HfZr4TaN6 (space group P3m1); PET-MAD-S 1.6 (machine-learned potential); formation enthalpy: -1.86 eV atom⁻¹
Fe4PdPt3 (space group I4/mmm); r2SCAN+rVV10; formation enthalpy: -0.29 eV atom⁻¹
MgTiGa2 (space group P4/mmm); MS-B86bl; formation enthalpy: -0.35 eV atom⁻¹
SrAuCuSi2 (space group I-4m2); DFT-PBEsol; formation enthalpy: -0.48 eV atom⁻¹
HfZr2C (space group Cmmm); DFT-HSE06 (remark: doubtful: it includes the strain energy of another functional's geometry); formation enthalpy: -0.48 eV atom⁻¹
TiPt2Ni (space group I-4m2); DFT-r2SCAN; formation enthalpy: -0.76 eV atom⁻¹
GaTaO4 (space group Cmmm); DFT-r2SCAN; formation enthalpy: -2.68 eV atom⁻¹
Ag9Cu (space group P4/mmm); DFT-r2SCAN; formation enthalpy: 0.03 eV atom⁻¹
GaInPSb (space group I212121); DFT-HSE06; formation enthalpy: -0.26 eV atom⁻¹
ordered Cs1.5Rb0.5N3Cl (space group P4); DFT-PBEsol; formation enthalpy: -0.80 eV atom⁻¹
SnGeO3 (space group R3m); BEEF-vdW; formation enthalpy: -1.29 eV atom⁻¹
Ni2AgSn (space group Cmcm); DFT-r2SCAN; formation enthalpy: 0.02 eV atom⁻¹
SiO2 (space group I4/m); DFT (LDA) (remark: doubtful: it includes the strain energy of another functional's geometry); formation enthalpy: -3.07 eV atom⁻¹; vs observed: SiO2 (phase not stated): formation enthalpy = -911 kJ/mol, or -3.15 eV/atom (298 K, crystalline)
ordered Sn0.5Si0.5SSe (space group C2); DFT-HSE06; formation enthalpy: -0.50 eV atom⁻¹
ordered Ta0.2Nb0.8N (space group P-6m2); DFT (LDA); formation enthalpy: -1.58 eV atom⁻¹
WVSi2C4 (space group P3m1); DFT-PBEsol; formation enthalpy: 0.12 eV atom⁻¹
Ta2Ti2CN3 (space group Pm); DFT-PBEsol; formation enthalpy: -1.16 eV atom⁻¹
Pd2Co5NiGe4 (space group Fmm2); DFT-PBEsol; formation enthalpy: -0.21 eV atom⁻¹
ErPdSn (space group P-62m); DFT-PBEsol; formation enthalpy: -0.94 eV atom⁻¹
ordered Sr0.5Ca0.5PdSi (space group P4mm); DFT-HSE06; formation enthalpy: -0.70 eV atom⁻¹
SrCaLa4C2Sn2 (space group I4/mmm); vdW-DF-C09 (remark: doubtful: it includes the strain energy of another functional's geometry); formation enthalpy: -0.48 eV atom⁻¹
NbTa2Mo3 (space group Amm2); DFT-HSE06; formation enthalpy: -0.12 eV atom⁻¹
TiGa (space group Amm2); MS-PBEl (remark: doubtful: it includes the strain energy of another functional's geometry); formation enthalpy: -0.47 eV atom⁻¹
Y3ZnNiCuAl3 (space group P-6); DFT-PBEsol; formation enthalpy: -0.53 eV atom⁻¹